Simulation summary

According to HSE06, a pair made of a C-on-Si antisite defect and a C self-interstitial in 4H-silicon carbide (4H polytype, charge -1, spin 1/2, on the quasi-cubic site of Si, about Cs symmetry, nucleus: C with 1 C at 1.58 Å and 3 Si at 1.84 to 1.94 Å, 2.4 Å from the atom with the most spin, mean of 2 alike) has a principal ¹³C hyperfine coupling constant of smallest magnitude of 41.1 MHz, an A(¹³C) principal value (second largest in magnitude) of 41.7 MHz, a largest-magnitude principal value of the ¹³C hyperfine tensor of 53.3 MHz and a core-polarization contribution to the ¹³C isotropic hyperfine coupling constant of -3.19 MHz. At the HSE06 level, Be on C's site next to a vacancy of C in C (Fd-3m) (charge -3, spin 1/2, about Cs symmetry, nucleus: C with 3 C at 1.49 to 1.52 Å, 2.68 Å from the atom with the most spin) shows a principal ¹³C hyperfine coupling constant of smallest magnitude of -8.70 MHz, an A(¹³C) principal value (second largest in magnitude) of -9.31 MHz, a largest-magnitude principal value of the ¹³C hyperfine tensor of -10.3 MHz and a core-polarization contribution to the ¹³C isotropic hyperfine coupling constant of 0.14 MHz.